[the mean of r2SCAN and BEEF-vdW] O* on the Ir(111)-supported Pt monolayer with -2% applied strain: adsorption energy of oxygen at a coverage of 1/4 ML = -0.50 eV, energy of adsorption of additional oxygen from 1/4 up to 1/2 monolayer coverage = 0.21 eV, work function change at 1/4 ML = 0.38 eV, O–surface stretching frequency at 1/4 ML = 470 cm-1, layer inversion energy for the two outermost layers under adsorbed oxygen = -0.12 eV per atom
[the mean of r2SCAN and BEEF-vdW] O/Ag(111) (ε = +5%): adsorption energy of oxygen at a coverage of 1/4 ML = -0.64 eV, energy of adsorption of additional oxygen from 1/4 up to 1/2 monolayer coverage = 0.3 eV, oxygen adsorption energy for the coverage step from 1/2 to 1 ML = 1.41 eV, work function change at 1/4 ML = 1.07 eV, O–surface stretching frequency at 1/4 ML = 299 cm-1, layer inversion energy for the two outermost layers under adsorbed oxygen = 0.00 eV per atom
[BEEF-vdW (VASP, free layers: 2, k points: 12, layers: 4)] O* on the Pd(111)-supported Pt monolayer with +5% applied strain: adsorption energy of oxygen at a coverage of 1/4 ML = -1.45 eV, work function change at 1/4 ML = 0.12 eV
[the mean of r2SCAN and BEEF-vdW] O adsorbed on a Ni/Co/Ni(111) sandwich structure strained by +2%: adsorption energy of oxygen at a coverage of 1/4 ML = -2.23 eV, work function change at 1/4 ML = 0.96 eV, layer inversion energy for the two outermost layers under adsorbed oxygen = -0.054 eV per atom